Calculated properties

crystal & system & theory & remark & classical barrier to electron trapping by the defect in charge state 0, from configuration-coordinate curves [eV] \\
\hline
3C-SiC & gallium incorporated on the silicon sublattice, total magnetic moment 1 μB for q = 0 and 0 μB for q = -1 & HSE06 & such barriers missed their lab check, and real ones can be far lower & 1.07 \\